DFT results

Crystal & Case & Method & Remark & ¹³C isotropic hyperfine parameter a_iso [MHz] & b(¹³C) (where A∥ = a + 2b) [MHz] \\
\hline
4H-SiC & interstitial Ru, 4H polytype, charge +1, spin 1/2, about Cs symmetry, nucleus: C with 4 Si at 1.86 to 1.98 Å and 1 Ru at 2.35 Å, 2.35 Å from the atom with the most spin & PBEsol on HSE06 geometries & rough, as it's sensitive to the k-mesh & 9.62 & 4.98 \\